Simulation summary

With r2SCAN meta-GGA, we obtain for YRhGa2 (Cmcm) a width of the photon-energy range with hyperbolic dispersion of 0.00 eV and an average interband ε₂ between 800 and 2500 nm of 27.
With r2SCAN meta-GGA, we obtain for Al8Ge (I4/mmm, tetragonal) a width of the photon-energy range with hyperbolic dispersion of 0.00 eV and an average interband ε₂ between 800 and 2500 nm of 79.
Calculations on La2CuAl (Imm2, orthorhombic) with r2SCAN meta-GGA yield a width of the photon-energy range with hyperbolic dispersion of 0.00 eV and an average interband ε₂ between 800 and 2500 nm of 44.
Calculations on YZnSi (P-6m2) with r2SCAN meta-GGA yield a width of the photon-energy range with hyperbolic dispersion of 0.00 eV and an average interband ε₂ between 800 and 2500 nm of 7.4.
Calculations on Y2Rh4Sn3 (Cmce, orthorhombic) with r2SCAN meta-GGA yield a width of the photon-energy range with hyperbolic dispersion of 0.00 eV and an average interband ε₂ between 800 and 2500 nm of 39.
Calculations on Ca3Zn4Ge2 (C2/m) with r2SCAN meta-GGA yield a width of the photon-energy range with hyperbolic dispersion of 0.00 eV and an average interband ε₂ between 800 and 2500 nm of 19.
With r2SCAN meta-GGA, we obtain for Y3IrAg (Fmmm, orthorhombic) a width of the photon-energy range with hyperbolic dispersion of 0.00 eV and an average interband ε₂ between 800 and 2500 nm of 37.
Calculations on V2IrPd (P4/mmm, tetragonal) with r2SCAN meta-GGA yield a width of the photon-energy range with hyperbolic dispersion of 0.00 eV and an average interband ε₂ between 800 and 2500 nm of 49.
Calculations on Sr5ZnGa4 (P4/mmm, tetragonal) with r2SCAN meta-GGA yield a width of the photon-energy range with hyperbolic dispersion of 0.00 eV and an average interband ε₂ between 800 and 2500 nm of 26.
Calculations on MgRhZn4 (Pmma) with r2SCAN meta-GGA yield a width of the photon-energy range with hyperbolic dispersion of 0.00 eV and an average interband ε₂ between 800 and 2500 nm of 47.
Calculations on Na5Mg2Tl4 (P2/m, monoclinic) with r2SCAN meta-GGA yield a width of the photon-energy range with hyperbolic dispersion of 0.00 eV and an average interband ε₂ between 800 and 2500 nm of 32.
Calculations on CaLa2Ga3 (P4/mmm, tetragonal) with r2SCAN meta-GGA yield a width of the photon-energy range with hyperbolic dispersion of 0.00 eV and an average interband ε₂ between 800 and 2500 nm of 33.
With r2SCAN meta-GGA, we obtain for Pd8SbP2 (C2/m) a width of the photon-energy range with hyperbolic dispersion of 0.00 eV and an average interband ε₂ between 800 and 2500 nm of 36.
Calculations on ordered Mg0.5Zn2.5Pd2 (P4/mmm, tetragonal) with r2SCAN meta-GGA yield a width of the photon-energy range with hyperbolic dispersion of 0.00 eV and an average interband ε₂ between 800 and 2500 nm of 38.
With r2SCAN+rVV10, we obtain for AgInBi (Immm, orthorhombic) a width of the photon-energy range with hyperbolic dispersion of 0.00 eV and an average interband ε₂ between 800 and 2500 nm of 56.
Calculations on La4As3Se (I4/mmm, tetragonal) with r2SCAN+rVV10 yield a width of the photon-energy range with hyperbolic dispersion of 0.00 eV and an average interband ε₂ between 800 and 2500 nm of 0.71.
With r2SCAN meta-GGA, we obtain for BaRh2In2 (P4/nmm) a width of the photon-energy range with hyperbolic dispersion of 0.00 eV and an average interband ε₂ between 800 and 2500 nm of 40.
Calculations on SrAu2InAl (I-4m2, tetragonal) with r2SCAN meta-GGA yield a width of the photon-energy range with hyperbolic dispersion of 0.00 eV and an average interband ε₂ between 800 and 2500 nm of 23.
Calculations on CuAu4Sn (Pmmm, orthorhombic) with r2SCAN meta-GGA yield a width of the photon-energy range with hyperbolic dispersion of 0.00 eV and an average interband ε₂ between 800 and 2500 nm of 50.
Calculations on IrPd2Zn3Ga3 (P-62m, hexagonal) with r2SCAN meta-GGA yield a width of the photon-energy range with hyperbolic dispersion of 0.00 eV and an average interband ε₂ between 800 and 2500 nm of 46.
Calculations on Sc3Ni7Ga2 (R-3m, rhombohedral) with r2SCAN meta-GGA yield a width of the photon-energy range with hyperbolic dispersion of 0.00 eV and an average interband ε₂ between 800 and 2500 nm of 50.
With r2SCAN meta-GGA, we obtain for CaMg4Ga2 (Cmmm, orthorhombic) a width of the photon-energy range with hyperbolic dispersion of 0.00 eV and an average interband ε₂ between 800 and 2500 nm of 32.
With r2SCAN meta-GGA, we obtain for Sr2CuAu4Sn3 (P-4m2, tetragonal) a width of the photon-energy range with hyperbolic dispersion of 0.00 eV and an average interband ε₂ between 800 and 2500 nm of 25.
Calculations on Ca3Cu4Si4 (Immm) with r2SCAN meta-GGA yield a width of the photon-energy range with hyperbolic dispersion of 0.00 eV and an average interband ε₂ between 800 and 2500 nm of 27.
Calculations on SrGa2Si2 (P-3m1) with r2SCAN meta-GGA yield a width of the photon-energy range with hyperbolic dispersion of 0.08 eV and an average interband ε₂ between 800 and 2500 nm of 7.1.
Calculations on Rh5CuZn4 (P4/mmm, tetragonal) with r2SCAN meta-GGA yield a width of the photon-energy range with hyperbolic dispersion of 0.00 eV and an average interband ε₂ between 800 and 2500 nm of 25.
With r2SCAN meta-GGA, we obtain for HoNiGa (Pnma) a width of the photon-energy range with hyperbolic dispersion of 0.00 eV and an average interband ε₂ between 800 and 2500 nm of 42.
With r2SCAN+rVV10, we obtain for GeIrS4 (C2/m) a width of the photon-energy range with hyperbolic dispersion of 0.00 eV and an average interband ε₂ between 800 and 2500 nm of 7.2.
Calculations on Ni3Cu2Zn4 (C2/m, monoclinic) with r2SCAN meta-GGA yield a width of the photon-energy range with hyperbolic dispersion of 0.00 eV and an average interband ε₂ between 800 and 2500 nm of 33.
With r2SCAN meta-GGA, we obtain for LaZn4Si3 (P4/mmm, tetragonal) a width of the photon-energy range with hyperbolic dispersion of 0.00 eV and an average interband ε₂ between 800 and 2500 nm of 35.
With r2SCAN meta-GGA, we obtain for NiPdGa (Cm, monoclinic) a width of the photon-energy range with hyperbolic dispersion of 0.00 eV and an average interband ε₂ between 800 and 2500 nm of 34.
Calculations on W3Ru3Pt2 (Pmmm, orthorhombic) with r2SCAN meta-GGA yield a width of the photon-energy range with hyperbolic dispersion of 0.00 eV and an average interband ε₂ between 800 and 2500 nm of 66.